Cd2ZnSeSTe (Pmm2), 1:1 superlattice | PBE | average distance between Se and its 4 nearest neighbours: 2.641 angstrom
Cd2Hg2S2TeSe (Pm), 2 + 2 superlattice | PBE | average distance between Se and its 4 nearest neighbours: 2.692 angstrom | average distance between Te and its 4 nearest neighbours: 2.825 angstrom